CrRhIr3 [Cm, #8]
functional: r²SCAN
formation energy: -0.1 eV/atom

NaCm(CO3)2 [Pmc21]
functional: r²SCAN
formation energy: -2.2 eV/atom

Ca2PdCu3As4 [P-4m2, #115]
functional: r²SCAN
formation energy: -0.6 eV/atom

Ca3Sm2PuN6 [C2/m, #12]
functional: r²SCAN
formation energy: -1.4 eV/atom

Hf4N3 [R3m, #160]
functional: r²SCAN
formation energy: -1.6 eV/atom

Sc2Co5InB2 [P4/mbm, #127]
functional: r²SCAN
formation energy: -0.4 eV/atom

Tl2Sr3Br8 [C2/m, #12]
functional: r²SCAN+rVV10
formation energy: -1.9 eV/atom

K2MgI4 [P2_1/m, #11]
functional: r²SCAN+rVV10
formation energy: -1.5 eV/atom

Mg9In2Bi [P4/mmm, #123]
functional: r²SCAN
formation energy: -0.1 eV/atom

La2YRu [Cmcm, #63]
functional: r²SCAN
formation energy: -0.2 eV/atom

Rb4CuCo2O7 [P-1, #2]
functional: r²SCAN+U
formation energy: -1.3 eV/atom

MnSbSe2Br [Pnma]
functional: r²SCAN+rVV10
formation energy: -0.7 eV/atom